Calculated properties

With ωB97M-V//ωB97X-D3(BJ), we obtain for the gas-phase ion-pair formation e⁻ + SiH2ClI → SiH2I⁺ + Cl⁻ + e⁻ (remark: not checked against measurements) a reaction threshold energy from thermochemistry at 0 K of 8.62 eV.
Calculations on the gas-phase dissociative ionization e⁻ + InMe(OtBu) → In(OtBu) + CH3⁺ + 2 e⁻ with PBE0-D3(BJ)//ωB97X-D3(BJ) (remark: not checked against measurements) yield a reaction threshold energy from thermochemistry at 0 K of 10.68 eV.
With HSE06 on r²SCAN+rVV10 geometries, we obtain for vanadium-doped 2H-WS$_2$ (P63/mmc) at a doping level of 7.7×10²⁰ atoms/cm³ (4.17% W-site substitution) (bulk layered crystal, periodic array of neutral dopants, at the undoped r2SCAN+rVV10 lattice, no spin-orbit coupling) (remark: this method missed its lab check) a calculated E$_g$(doped) − E$_g$(undoped), taken between host-like band edges of -0.092 eV.
With PBEsol, we obtain for PdBi in P6$_3$/mmc, #194 (remark: not checked against measurements) a total EPC strength λ of 0.470, a λ$_{tr}$ along the a axis of 0.468, a transport EPC constant λ$_{tr}$ (c axis) of 0.491 and an ω$_{log}$ of 8.08 meV.
With r2SCAN, we obtain for an O vacancy with added H near the interface of amorphous Al2O3 on amorphous SiO2 (0.6 Å into the amorphous Al2O3 from interface 1) (remark: one site in one model; a lower structure may be missing; the passivant doesn't stay bonded at the defect; includes a wider rearrangement of the stack; an unsure charge correction; its depth differs with its charge; not checked against measurements) a H binding energy relative to interstitial H 3.6 Å into a-SiO$_2$, positive if bound, E$_F$ at the VBM of a-Al$_2$O$_3$ of -0.04 eV.
Calculations on the reaction SiCl3CH3* → SiCl2CH3* + Cl* on Si-terminated C54-TiSi2(111) with harmonic transition-state theory on r²SCAN+rVV10//rev-vdW-DF2 (remark: the same calculation in rev-vdW-DF2 missed its lab check on barriers) yield a log₁₀ of the forward rate constant k$_f$ (s⁻¹) at 200 °C of 3.4, a log₁₀ of the forward rate constant k$_f$ (s⁻¹) at 300 °C of 5.0, a log₁₀ of the forward rate constant k$_f$ (s⁻¹) at 400 °C of 6.0, a log10 of the reverse rate constant in s⁻¹ at 300 °C, per site at unit coverages of 2.1 and a log10 of the reactive sticking coefficient at 300 °C of -8.1.
With PBEsol, we obtain for the band of the symmetric C-H stretch of CH2 bonded to two C (mixed with the symmetric C-H stretch of CH2 bonded to C and Si; one mode per cell) at the reacting site after the step Si-H* + Si(nPr)Cl3 → Si-Si(nPr)Cl2* + HCl on hydrogen-terminated silicon (100)-(2×1) with one hydrogen atom at each end of every dimer (1.2 nm² cell) (remark: the product may have lower forms) a bond length averaged over the stretching bonds of 1.109 angstrom.
Calculations on CHC* → C2* + H* on Si-terminated HfSi(210) (b < c < a) with r²SCAN+rVV10//rev-vdW-DF2 (remark: not checked against measurements) yield an energy change of the surface reaction, each species adsorbed on its own of 0.22 eV.
Calculations on the reaction O-H* + InMe3 → O-InMe2* + CH4 (first ligand exchange) on a-SiO$_2$ surface with an areal OH density of 4.1 × 10¹⁴ cm⁻² (1.45 nm² cell) with HSE06-D3(BJ)//r²SCAN+rVV10 (remark: not checked against measurements; one patch of a glass that a learned potential made) yield an adsorption energy prior to reaction (negative values indicate binding) of -0.80 eV, a ΔE from infinitely separated reactants to infinitely separated products of -1.87 eV, a reaction energy from isolated reactants to adsorbed products (before desorption) of -1.96 eV and a ΔE$_{des}$ (gaseous product) of 0.09 eV.
Calculations on the reaction MoOI* → MoO* + I* on Mo(110) with r²SCAN+rVV10//rev-vdW-DF2 (remark: this method puts whole depositions too far uphill) yield an energy change of the surface reaction, each species adsorbed on its own of 0.25 eV.
Calculations on an O atom (bonded to 2 In and 1 Ga; 3.30 Å from the defect) at an O vacancy (charge 0; the missing O was bonded to 1 In, 1 Ga and 1 Zn; nearest metals In at 1.9 Å, Zn at 2.0 Å, Ga at 2.0 Å, Zn at 3.2 Å and Zn at 3.3 Å) in a-InGaZnO (In:Ga:Zn = 1:1:4) with r2SCAN (remark: not checked against measurements; a learned potential made the glass; it may ionize in a larger cell; with the core hole its sign may differ) yield an O 1s binding energy shift in the initial-state approximation, relative to the O mean in the pristine film of -0.02 eV and an initial-state contribution to the O 1s binding energy shift, referenced to the same atom with no defect present of -0.02 eV.
With LAK on r²SCAN geometries, we obtain for an In atom (neighbours O at 2.17, 2.18, 2.18, 2.23, 2.25 and 2.27 Å; nearest metal In at 3.08 Å; 4.69 Å from the defect) at an O vacancy (charge +1; the missing O was bonded to 3 In; nearest metals In at 2.0 Å, In at 2.2 Å, In at 2.3 Å, In at 3.1 Å and In at 3.6 Å) in a-InGaZnO (In:Ga:Zn = 10:1:1) (remark: not checked against measurements; a learned potential made the glass; it may ionize in a larger cell; the isotropic part lacks core polarization; this form is never the stable one in HSE06) a ¹¹⁵In isotropic hyperfine coupling constant of 117 MHz, an A$_{min}$(¹¹⁵In) (hyperfine principal value of smallest magnitude) of 115 MHz, a ¹¹⁵In hyperfine interaction along the principal axis of second-strongest coupling of 116 MHz and a ¹¹⁵In HFCC (largest-magnitude principal component) of 118 MHz.
Calculations on adsorbed SiIN(C(CH$_3$)(NCH(CH$_3$)$_2$))(CH(CH$_3$)$_2$) on CoSi(100) (Co/Si termination) with r²SCAN+rVV10//rev-vdW-DF2 (remark: the same calculation in rev-vdW-DF2 missed its lab check; the slab's lower magnetic state isn't used) yield an E$_{form}$ relative to CH$_4$, NH$_3$, SiH$_4$, HI and H$_2$ gases of 3.76 eV.
Calculations on N(CH$_3$)$_3$ adlayer on the Ir(111) surface (1.03 nm² cell) with r²SCAN+rVV10//rev-vdW-DF2 yield an average adsorption energy per adsorbate at a coverage of 1.0 nm⁻² (negative if bound) of -1.71 eV, an average adsorption energy per adsorbate at a coverage of 1.9 nm⁻² (negative if bound) of -1.46 eV, an average adsorption energy per adsorbate at a coverage of 2.9 nm⁻² (negative if bound) of -1.23 eV and an average adsorption energy per adsorbate at a coverage of 3.9 nm⁻² (negative if bound) of -1.04 eV.
Calculations on an O atom (bonded to 1 In and 2 Zn at 1.86 to 2.02 Å) in non-crystalline In-Zn oxide of metal composition In:Zn = 1:1 (defect-free, quenched sample 1) with r2SCAN (remark: such values missed their lab check; a learned potential made the glass) yield an oxygen-17 quadrupolar coupling C_Q of 4.14 MHz and an electric field gradient asymmetry parameter of 0.62.
With r²SCAN+rVV10, we obtain for one Ar atom in amorphous SiOC (9 at.% C, no H, modeled as Si$_{42}$C$_{10}$O$_{64}$) (at one cell's lowest site, centred 3.38 Å from the nearest atom of the undisturbed glass, closest contact Ar to O 3.39 Å, at rest) (remark: the glass is a bond-switching model) a Bader topological charge of Ar of 0.00 e, a maximum atomic displacement of the glass of 0.01 angstrom and a strain energy of the glass network of 0.00 eV.
With ωB97M-V//ωB97X-D3(BJ), we obtain for gaseous SiFCl (name: chlorofluorosilylene) a Si(3s) character of the hole left by vertical ionisation of 42 %, a Cl(3p) character of the hole left by vertical ionisation of 26 %, a Si(3p) character of the hole left by vertical ionisation of 21 %, a F(2p) character of the hole left by vertical ionisation of 8 % and an RMS radius of the vertically ionized orbital of 1.7 angstrom.
With rev-vdW-DF2, we obtain for AsI$_3$(s) (molecular crystal, space group R-3, 2 formula units per primitive cell) (remark: the crystal's bond lengths may be wrong, to judge by measurements) a density of 5.036 g/cm³, a lattice constant a of 7.164 Å and a lattice constant c of 20.282 Å.
With PBEsol + Boltzmann transport with a constant mean free path, we obtain for ScNiC$_2$ in P4/nmm, #129 (r2SCAN structure) (remark: the same calculation in r2SCAN missed its lab check; the mean Hall coefficient's sign depends on the scattering that is assumed) an ordinary R$_H$ (B ∥ a, B → 0, 295 K) of -0.276 ×10⁻¹⁰ m³/C, an ordinary Hall resistivity per unit field ρ$_H$/B at 295 K for weak B along c (negative for electron-like conduction) of 0.406 ×10⁻¹⁰ m³/C and a low-field ordinary Hall constant at 295 K, averaged over field directions (positive if hole-like) of -0.049 ×10⁻¹⁰ m³/C.
With ωB97M-V//ωB97X-D3(BJ), we obtain for Cl loss from ZnCl$_2$(OH$_2$)⁺ to give ZnCl(OH$_2$)⁺ in the gas phase (remark: not checked against measurements) a ΔE$_{diss}$(0 K) of 0.89 eV.
Calculations on the gas-phase reaction Ge(nBu)Cl3 → GeHCl3 + C4H8 (C4H8: 1-butene) with transition-state theory on ωB97M(2)//PBE0-D3(BJ) (remark: not checked against measurements) yield a log10 of the high-pressure-limit unimolecular rate constant k∞ in s⁻¹ at 200 °C of -23.9, a log10 of the high-pressure-limit unimolecular rate constant k∞ in s⁻¹ at 300 °C of -17.4 and a log10 of the high-pressure-limit unimolecular rate constant k∞ in s⁻¹ at 400 °C of -12.8.
With LAK + Landauer transport, we obtain for P at the Σ5 (310)[001] symmetric tilt grain boundary in fcc Cu (substituting for Cu, 1.24 solute atoms per nm²) (remark: the same calculation in r2SCAN missed its lab check on pure metals' clean boundaries; may not be converged) an impurity-induced excess boundary resistance (resistance × area) of 0.102 fΩ m², an area-specific resistance of 0.259 fΩ m², an average probability of electron reflection of 22.8 % and a Landauer conductance divided by cross-sectional area of 0.8813 ×10¹⁵ S/m².
With r2SCAN, we obtain for V_O defect in the interface region of a-Al$_2$O$_3$ on a-InGa$_3$Zn$_2$O$_8$ (1.9 Å into the amorphous Al2O3 from interface 2, at a site bonded to 2 Al) (remark: one site in one model; one charge is only metastable; not converged with the cell's size; a lower structure may be missing; the same calculation in HSE06 missed its lab check) a +2/+1 CTL referenced to the VBM of amorphous InGa$_3$Zn$_2$O$_8$ of 3.47 eV and a +2/0 CTL referenced to the VBM of amorphous InGa$_3$Zn$_2$O$_8$ of 2.92 eV.
Calculations on the gas-phase dissociative ionization e⁻ + Nb(NtBu)H → NbH⁺ + NtBu + 2 e⁻ with ωB97M-V//ωB97X-D3(BJ) (remark: not checked against measurements; unsure, as CCSD(T) disagrees) yield a reaction threshold energy from thermochemistry at 0 K of 12.19 eV.
With HSE06, we obtain for Zn on Ga's site in InGaZnO4 in P2/m (Ga and Zn ordered in rows, charge 0, spin 1/2, about Cs symmetry, nucleus: O with 3 Zn at 1.98 to 1.99 Å and 1 Ga at 2.00 Å, 2.62 Å from the atom with the most spin) a p-projected spin magnetization within the atom's PAW sphere of 0.076 electrons.
Calculations on one added water molecule (whole or as two hydroxyls) in amorphous In-Zn oxide (In:Zn = 1:2) (at a site beside a void where it rests at charge 0 as two hydroxyls, with O bonded to Zn at 1.99 Å, In at 2.18 Å, In at 2.36 Å, and O bonded to In at 2.20 Å, In at 2.21 Å, Zn at 2.46 Å, Fermi level at the conduction band minimum, against water vapour) with HISS (remark: a learned potential made the glass; not checked against measurements, and a related check on crystals missed; without dispersion; one site in one model) yield a formation energy at charge 0 of -1.22 eV.
With r2SCAN, we obtain for an O vacancy near the interface of Hf0.5Zr0.5O2/SiO2 on Si(001) (2.2 Å into the amorphous SiO2 from interface 1, the upper (001) face of Si against SiO2, at a site bonded to 2 Si) (remark: one site in one model; one charge is only metastable; not converged with the cell's size; the same calculation in HSE06 missed its lab check) a (+2/+1) charge transition level above the Si VBM of -1.25 eV and a (+1/0) charge transition level above the Si VBM of -1.05 eV.
Calculations on the gas-phase dissociative ionization e⁻ + HfCp(NH2)2 → HfCp(NH2)⁺ + NH2 + 2 e⁻ with B2GP-PLYP-D3(BJ)//ωB97X-D3(BJ) (remark: not checked against measurements) yield a reaction threshold energy from thermochemistry at 0 K of 10.36 eV.
Calculations on TiPt$_8$ in I4/mmm, #139 ((001) top surface, current in that plane and perpendicular to [100], single crystal with fully diffuse surfaces) with r²SCAN + a Boltzmann size-effect model (remark: not checked against measurements; its bulk resistivity comes from a calculation that missed its lab check) yield a resistivity at 295 K for a film thickness of 5 nm of 21.4 uOhm cm, a resistivity at 295 K for a film thickness of 10 nm of 17.3 uOhm cm and a resistivity at 295 K for a film thickness of 20 nm of 15.0 uOhm cm.
With r²SCAN + spin-orbit coupling, we obtain for NaPt$_3$O$_4$ in Pm$\bar{3}$n, #223 (r2SCAN structure) a Sharvin conductance per unit area through the (001) plane of 0.244 ×10¹⁵ S/m², a Sharvin conductance per unit area through the (110) plane of 0.314 ×10¹⁵ S/m² and a Sharvin conductance per unit area through the (111) plane of 0.359 ×10¹⁵ S/m².
Calculations on polar orthorhombic (space group No. 29) ZrO$_2$ with Ge on 6.25% of cation sites and uncompensated V_O on 1.56% of the O sublattice (stress-free, one quasi-random Zr30Ge2O63 cell, single domain, axis 1 the long one and 3 along the polarization as counted from fluorite) with r²SCAN+rVV10 (remark: not checked against measurements) yield an elastic constant C$_{44}$ of 78 GPa, an elastic constant C$_{55}$ of 71 GPa and an elastic constant C$_{66}$ of 106 GPa.
With r²SCAN+rVV10, we obtain for the reaction Si-Si + H2O → Si-OH + H-Si of one molecule with one Si-Si bond in hydrogenated amorphous silicon-carbon alloy (a-SiC:H) with 42 at.% H (model composition Si$_{40}$C$_{44}$H$_{60}$) (at one 2.4 Å bond picked as typical, with the attacked Si bonded to 1 H, 1 C and 2 Si, and the leaving Si to 3 C and 1 Si at angles of 89°, 111° and 119° to the bond, with the molecule beside it, before it reacts) (remark: the glass is a bond-switching model) an interatomic distance between the attacked and leaving silicon atoms of 2.40 angstrom, a distance between the attacked Si and the O of the molecule of 4.49 angstrom, a distance between the attacking molecule's oxygen and the transferring hydrogen of 0.97 angstrom and a r(leaving Si···transferred H) of 4.66 angstrom.